In-site vacancy near the interface of HfO2 atop In-terminated InAs(001), 0.2 Å deep in InAs from its bottom cation-terminated (001) interface with HfO2 (interface 2), site with 2 As and 3 O nearest neighbors
functional: DFT (r2SCAN)
remark: one site in one model; includes a wider rearrangement of the stack; the defect moves or rebonds away from this site; not converged with the cell's size; the same calculation in HSE06 missed its lab check
effective correlation energy U_eff at charge state -2: 0.04 eV